Calculated properties

Formula & Space group & Case & Theory & Remark & Result \\
\hline
underdense amorphous InGaZnO$_{4}$ of density 5.24 g/cm³ & - & interstitial H (charge 0; as H on metal; nearest metals Zn at 1.8 Å, In at 2.7 Å, In at 3.0 Å, Zn at 3.4 Å and Zn at 3.5 Å) & HSE06 on r2SCAN geometries & not checked against measurements; a learned potential made the glass; this form is never the stable one in HSE06 & standard deviation of the whole ESR pattern from In, Ga and H hyperfine splittings 22.2 mT; standard deviation of the whole ESR pattern from In, Ga and H hyperfine splittings (without the nucleus that adds most) 8.5 mT; participation ratio of the spin (as a share of a cell of about 170 atoms) 0.024 \\
tungsten disilicide (WSi$_{2}$) & No. 139 & self-supporting film (orientation (110), thickness 0.45 nm), 2 monolayers, 300 K, transport along [1-1-1] & RPBE on rescaled r2SCAN geometries & not checked against measurements & ballistic conductance per width 5.56 G₀/nm; ballistic conductance per cross-sectional area 0.939 ×10¹⁵ S/m²; ratio to the bulk's ballistic conductance per area 5.89; ratio to the bulk's conductivity (at the same constant relaxation time) 3.34 \\